{"formula": "gaseous Ni(OH)(Me-amd)", "case": "name: (N,N'-dimethylacetamidinato)(hydroxo)nickel", "xc": "G0W0@ωB97X-D3(BJ)//ωB97X-D3(BJ)", "remark": "not checked against measurements", "binding energy of occupied level 37 counted down from the HOMO, degenerate levels counted once [eV]": 28.9, "binding energy of occupied level 38 counted down from the HOMO, degenerate levels counted once [eV]": 29.2}